Simulation summary

* chalcopyrite CuInS<sub>2</sub> (110) (space group No. 122): r²SCAN+rVV10 surface energy γ 0.66 J/m^2
* cubic Sc<sub>6</sub>Cu<sub>23</sub> (space group No. 225): r2SCAN net magnetization 0.00 μ_B/atom